TaVIr2 (space group I4/mmm, tetragonal) / SevenNet-l3i5 (machine-learned potential) / volume per atom 15.1 Å³/atom